Computed values

[r²SCAN on PBEsol geometries] cubic elemental tantalum (Im-3m, #229), randomly distributed substitutional Ag on Ta sites, 12.0 per 100 lattice sites: estimated relative weight of Ta states in the Fermi-level PDOS = 96 %, estimated relative weight of Ag states in the Fermi-level PDOS = 4 %
[r²SCAN on PBEsol geometries] Mo (Im-3m), randomly placed Ru atoms on Mo sites, 6.0 per 100 lattice sites: estimated relative weight of Mo states in the Fermi-level PDOS = 87 %, estimated relative weight of Ru states in the Fermi-level PDOS = 13 %
[r²SCAN on PBEsol geometries] trigonal Al3Ni2 (P-3m1, #164), randomly distributed substitutional Cl on Ni sites, 6.0 per 100 lattice sites, or 15% of the Ni sites (remark: the lattice partly rebuilt itself on relaxing): estimated relative weight of Al states in the Fermi-level PDOS = 19 %, estimated relative weight of Ni states in the Fermi-level PDOS = 79 %, estimated relative weight of Cl states in the Fermi-level PDOS = 3 %
[PBEsol] cubic cobalt disilicide (Fm-3m, #225), randomly distributed substitutional Co on Si sites, 2.9 per 100 lattice sites, or 4% of the Si sites, begun with parallel moments: estimated relative weight of Co states in the Fermi-level PDOS = 83 %, estimated relative weight of Si states in the Fermi-level PDOS = 17 %